Simulation summary

Formula, Space group, Functional, Result
AcPdRuO6, P-31c, DFT-r2SCAN, principal EFG component Vzz at the O site -8.36 ×10²¹ V/m²; η of the EFG at O 0.93; magnitude of the O quadrupole coupling constant 5.17 MHz; highest NQR transition frequency for O 1.38 MHz
Y4SnGeTe2, I-4m2, r2SCAN+rVV10, principal EFG component Vzz at the Sn site -3.16 ×10²¹ V/m²; η of the EFG at Sn 0.00; principal EFG component Vzz at the Ge site -4.06 ×10²¹ V/m²; η of the EFG at Ge 0.00; magnitude of the Ge quadrupole coupling constant 19.3 MHz; highest NQR transition frequency for Ge 3.21 MHz
Ba6AuAs2P, P21/c, r2SCAN+rVV10, principal EFG component Vzz at the As site 4.76 ×10²¹ V/m²; η of the EFG at As 0.57; magnitude of the As quadrupole coupling constant 35.8 MHz; highest NQR transition frequency for As 18.9 MHz; principal EFG component Vzz at the P site 2.47 ×10²¹ V/m²; η of the EFG at P 0.15
LiCuSbO4, Imma, r2SCAN+U, principal EFG component Vzz at the Li site -0.053 ×10²¹ V/m²; η of the EFG at Li 0.49; magnitude of the Li quadrupole coupling constant 0.051 MHz; highest NQR transition frequency for Li 0.027 MHz; principal EFG component Vzz at the Cu site -15.1 ×10²¹ V/m²; η of the EFG at Cu 0.10